| compound | space group | case | functional | remark | result |
|---|---|---|---|---|---|
| polar orthorhombic (Pca21) ZrO2 with Nd on 6.25% of the cation sites and compensating vacancies on 1.56% of the O sites | - | (001) film at 0% biaxial strain, one quasi-random Zr30Nd2O63 cell | LDA | not checked against measurements | unit-cell edge length a 5.234 Å; lattice constant b 5.039 Å; lattice parameter c 5.069 Å |
| wurtzite GaN | - | complex formed by iron on the gallium site and zinc on the gallium site, charge 0, spin 2, about C1 symmetry, nucleus: Zn with 4 N at 1.99 to 2.13 Å, part of the defect, 3.19 Å from the atom with the most spin | PBEsol on HSE06 geometries | - | C_Q(⁶⁷Zn) 23.8 MHz; site spin magnetisation (Voronoi-cell integration) 0.001 electrons |
| first transition state in the aqueous cleavage of the Si-N bond of Si(NH2)2-NH in the ring Si(NH2)2NH(SiH2NH)3 (a cluster model of silicon nitride) by HF2⁻ | - | 3 further explicit waters, etchant at 1 mol/L, associative path; at this point: Si-F forms | ωB97M-V/SMD//B3LYP-D4 | - | Si-N Wiberg bond order (bond to the leaving group) 0.79; central Si atomic charge (IAO) 1.74 e; IAO charge q(N) of the leaving atom -1.18 e; Si-F Wiberg bond order (forming bond) 0.14 |
| adsorbate-free Ta(110) | - | W atom (in C4O4W; bonded to 4 C, and to 2 Ta of the surface) of the adsorbed product of the step W(CO)5* → W(CO)4* + CO* (earlier: W(CO)6 dissociates at its bond to CO), coverage 0.81 per nm² | PBEsol ΔSCF on r2SCAN+rVV10 geometries | its lab check passed, but had no case like this; its calibration, in a metal, may not carry over; the product may have lower forms; less sure for a transition metal in a compound | binding energy of the W 4f7/2 photoemission line (zero at the Fermi level, calibrated using one measured line) 31.22 eV |
| CH3 adsorbed on Ru(0001) precovered with 2.5 acac per nm² | - | 1.59 nm² cell, acac: acetylacetonate | r2SCAN+rVV10//rev-vdW-DF2 | the same calculation in rev-vdW-DF2 missed its lab check on clean surfaces; the clean surface's cell may differ in width | shift in adsorption energy vs. the clean surface (positive if weaker) 0.02 eV |
| one Pd atom on free-standing monolayer 1H-MoS2 with one S vacancy in the upper face, at 6% biaxial tension | - | - | rev-vdW-DF2 on r2SCAN+rVV10 geometries | the same calculation in r2SCAN+rVV10 missed its lab check | adsorption energy at the most stable site, relative to the isolated atom (positive = bound) 4.81 eV; E_TS (through-sheet penetration, free atom = 0) -2.41 eV; relative energy of the deepest site (zero: adatom on pristine sheet) -2.13 eV; transition-state energy for passing through the sheet, relative to an adatom on the pristine sheet 0.26 eV |
| alpha-quartz SiO2 | P3221 | F on O's site next to a vacancy of O, net spin 1 μB at charge 0 and 0 μB at charge -1, in a metastable form at charge 0 | DD-r2SCAN | it has rearranged away from the named sites; one vibration describes it poorly; such barriers missed their lab check, and real ones can be far lower | classical electron-capture energy barrier from the crossing of the configuration-coordinate curves, initial charge 0 0.21 eV; Marcus activation energy for electron capture by the defect in charge state 0 0.10 eV; Marcus-theory energy barrier to hole capture, initial charge -1 0.76 eV |
| reactant complex of the gas-phase protolysis Si(CH3)2(N(CH3)2)(OH) + H2O → Si(CH3)(N(CH3)2)(OH)2 + CH4 | - | singlet | r2SCAN-D4//ωB97X-D3(BJ) | not checked against measurements | H − H(separated reactants) at 298 K -35.4 kJ/mol |
| diamond(111), with one H on each top C atom | - | etch step (*C)3CH + H(g) → (*C)2CH2 + *C• (H• breaking the C-C back bond), 0.88 nm² cell | r2SCAN+rVV10 | its k-points omit Γ, so the gap may be too wide | calculated thin-slab energy gap before the reaction step, taking surface states into account 3.38 eV; calculated gap between the highest occupied and lowest unoccupied levels of the thin slab at the TS, including surface states 1.72 eV; calculated HOMO–LUMO gap of the thin slab with the reaction products adsorbed, including surface states 2.22 eV |
| zircon (ZrSiO4) | - | copper on the silicon site, with the pure elements as reservoirs | HSE06 | not checked against measurements | formation energy with the Fermi level at midgap 8.27 eV; equilibrium charge state for a mid-gap Fermi level -2 e; E_f(q = +1, E_F = E_VBM) 10.47 eV; E_f(q = 0, E_F = E_VBM) 10.97 eV; E_f(q = -1, E_F = E_VBM) 12.13 eV; E_f(q = -2, E_F = E_VBM) 14.73 eV |
| OsSi | Pm-3m | suspended (100)-oriented film, 0.73 nm in thickness,, 5 atomic layers, both faces Si-terminated, 300 K, current along [010] | PBEsol + non-self-consistent spin-orbit coupling on rescaled r2SCAN geometries | not checked against measurements; a lower magnetic state may have been missed; functionals differ widely on its moments | G_ball/W (ΔE_F = -0.2 eV) 8.64 G₀/nm; G_ball/W (ΔE_F = -0.1 eV) 9.00 G₀/nm; G_ball/W (ΔE_F = +0.1 eV) 7.37 G₀/nm; G_ball/W (ΔE_F = +0.2 eV) 8.14 G₀/nm |
| bare Ir(111) | - | band of the C-H stretch of CH3 bonded to N (mixed with the antisymmetric C-H stretch of CH3 bonded to N; the higher in wavenumber of 2 such; 3 modes per cell) at the reacting site after the step Ti(NMe2)4 → Ti(NMe2)3* + NMe2*, 1.0 nm² cell | r2SCAN+rVV10 | not checked against measurements; the product may have lower forms | I_IR per cell (E ⊥ surface) 58 km/mol |
| C vacancy with added 2 H near the interface of SiO2 on the polar faces of 4H-SiC | - | 3.8 Å into the 4H-SiC from interface 1, the Si face, (0001), of 4H-SiC against SiO2 | r²SCAN | one site in one model; not checked against measurements | total energy gain from adding 2 free H atoms, charge state +2 throughout 5.02 eV; total energy gain from adding 2 free H atoms, charge state +1 throughout 5.03 eV; total energy gain from adding 2 free H atoms, charge state 0 throughout 5.11 eV; total energy gain from adding 2 free H atoms, charge state -1 throughout 4.72 eV; total energy gain from adding 2 free H atoms, charge state -2 throughout 4.39 eV; binding energy (positive if bound) relative to 2 free H atoms (Fermi level at the VBM of 4H-SiC) 5.02 eV |
| OsAl | Pm-3m | phosphorus interstitial, under 1 bar each of PH3 and H2, if no compound forms | RPBE on rescaled r2SCAN geometries | not checked against measurements | log10 of the phosphorus solubility (atoms per host atom) at 100 °C -47.9; log10 of the phosphorus solubility (atoms per host atom) at 400 °C -26.4; log10 of the phosphorus solubility (atoms per host atom) at 800 °C -16.3 |
| zinc-blende GaAs | F-43m | Ga on As's site next to O on As's site, charge -1, Cs symmetry, local vibrational mode: the highest of 2 found about its light atoms | r²SCAN | - | fraction of the mode's kinetic energy localized on the defect's O atom 0.92; kinetic energy distribution (KED) fraction for one gallium atom 2.02 Å from the defect's oxygen 0.03; tilt of the defect O atom's oscillation direction away from ⟨111⟩ 18 degrees |
| diffusion of the pair of substitutional S and a vacancy on Si sites along the coincidence interface of Si-terminated NiSi2(111) with O-terminated α-quartz SiO2(0001) | - | matched at 7:4 surface cells, rotated by 19.1°, SiO2 strained by 2.4% and 2.4% | RPBE | the same calculation in r2SCAN missed its lab check; an idealized interface; metastable, as the host can rebuild around the defect; a lower path may exist | E_m along [-101] 2.63 eV; E_m along [1-21] 2.63 eV; minimum migration barrier over directions, relative to the bulk value 1.26 eV; migration barrier in the easiest direction minus the bulk's, plus the segregation energy 0.00 eV |
| the reaction AlH(N(CH3)3)* → AlH* + N(CH3)3* on Al/Cu-terminated η2-CuAl(001) (axes b < c < a) | - | - | rev-vdW-DF2 | this method missed its lab check | intrinsic activation energy of the surface step, from the adsorbed reactant 0.71 eV |
| tetragonal rutile SnO2 | - | antimony interstitial, in the lowest form on its migration path | HSE06 | not checked against measurements | lowest principal value of the defect elastic dipole, q = +3, Fermi energy at the valence-band maximum (expansion positive) 26.6 eV; intermediate principal value of the elastic dipole tensor (positive = expansive) for charge state +3, Fermi level at the VBM 34.3 eV; highest principal component of the elastic dipole tensor, P_max (charge state +3, Fermi level at the valence band maximum, positive for expansion of the host) 35.5 eV |
| HfZrO4 | Pc | complex formed by aluminum on the zirconium site and yttrium on the hafnium site, polar orthorhombic phase, Hf and Zr in alternate (001) planes, charge -2, atom: Y with 7 O at 2.14 to 2.41 Å, part of the defect | r2SCAN ΔSCF | such values missed their lab check, which had only other elements | Y 3d core-level binding energy shift relative to substitutional Y on the Hf site in charge state -1 -0.04 eV; initial-state contribution to the Y 3d core-level shift relative to substitutional Y on the Hf site in charge state -1 -0.03 eV; Y 3d XPS shift due to final-state effects (referenced to yttrium substituting for hafnium in the -1 charge state) -0.01 eV |
| RuAl | Pm-3m | Ca migration by the vacancy mechanism, on Al's site, paired with a vacancy of Al | r²SCAN | in the lowest pair an atom of Ru has filled the Al vacancy and left its own site empty | QTAIM charge of Ca in the ground-state configuration 1.16 e; Ca magnetic moment in the lowest-energy configuration 0 μB; defect-induced volume change upon relaxation, lowest-energy state 8.7 Å^3; minimum Ca-Ru distance in the ground state 2.65 Å; minimum Ca-Al distance in the ground state 2.92 Å |
| the reaction Co(EtCp)2(g) + 5 CH3OH(g) → Co(s) + 7 C2H4(g) + 5 HCHO(g) | - | - | ωB97M(2) with measured sublimation enthalpies | the same calculation in ωB97M-V missed its lab check | enthalpy of reaction at 298 K 8.28 eV |
| an extra Al atom in amorphous Hf2Si2O5N2 | - | charge +3, Fermi level at mid-gap, mean over cells' lowest sites | r²SCAN | not checked against measurements; a learned potential made the glass | E_sol (ref. bulk Al) -1.96 eV; E_sol vs. isolated Al atom -5.55 eV |
| diamond cubic Si | Fd-3m | complex formed by gold at a substitutional site and indium at a substitutional site, charge 0, spin 1, about C3v symmetry, nucleus: Si with 4 Si at 2.34 to 2.36 Å, 3.93 Å from the atom with the most spin, mean of 6 alike | HSE06 | the ground state is unsure | site spin magnetisation (Voronoi-cell integration) 0.034 electrons; s-orbital spin population in the atom's PAW sphere 0.001 electrons; p-projected spin magnetization within the atom's PAW sphere 0.010 electrons; d-orbital spin population in the atom's PAW sphere 0.003 electrons |
| reaction Si3H8* → SiH3SiHSiH3* + H* on Ru/Si-terminated CsCl-type RuSi(110) with 3.1 PF3 per nm² preadsorbed | - | 0.97 nm² cell | optB88-vdW//rev-vdW-DF2 | the same calculation in rev-vdW-DF2 missed its lab check on clean surfaces' barriers; an adsorbate has partly split; it may split as it lands | intrinsic activation energy of the surface step, from the adsorbed reactant 0.73 eV |